Calculated properties

crystal	symmetry	system	functional	remark	result
monoclinic zirconium(IV) oxide	No. 14	O<sub>i</sub>-Ti<sub>Zr</sub> pair, charge +1, spin 1/2, about C1 symmetry, nucleus: O with 3 Zr at 2.05 to 2.15 Å and 1 O at 2.36 Å, 2.36 Å from the atom with the most spin	hybrid DFT (HSE06)	-	a<sub>iso</sub>(¹⁷O) -19.4 MHz; ¹⁷O anisotropic HFCC A<sub>aniso</sub> (A∥ = A<sub>iso</sub> + 2A_aniso) -13.6 MHz; ¹⁷O C<sub>Q</sub> 0.92 MHz; asymmetry parameter of the electric-field-gradient (EFG) tensor 0.31; Voronoi spin population of the atom 0.077 electrons; s contribution to the site's PAW-sphere spin magnetisation 0.003 electrons
α-aluminum(III) oxide	No. 167	H<sub>i</sub>-Y<sub>Al</sub> pair, charge 0, spin 1/2, about C1 symmetry, nucleus: O with 3 Al at 1.83 to 1.96 Å, 1 H at 2.00 Å and 1 Y at 2.07 Å, 2.0 Å from the atom with the most spin	PBEsol on HSE06 geometries	this charge is never the stable one	a<sub>iso</sub>(¹⁷O) -45.3 MHz; ¹⁷O anisotropic HFCC A<sub>aniso</sub> (A∥ = A<sub>iso</sub> + 2A_aniso) -8.27 MHz; ¹⁷O C<sub>Q</sub> 3.20 MHz; Voronoi spin population of the atom 0.049 electrons
monoclinic HfO2	P21/c	Os on Hf's site, charge +2, spin 1, about C1 symmetry, nucleus: O with 1 Os at 1.97 Å and 2 Hf at 2.12 Å, 1.97 Å from the atom with the most spin	r2SCAN on HSE06 geometries	in a test radical the isotropic part was over 25% off the all-electron value	a<sub>iso</sub>(¹⁷O) -6.44 MHz; ¹⁷O anisotropic HFCC A<sub>aniso</sub> (A∥ = A<sub>iso</sub> + 2A_aniso) -3.88 MHz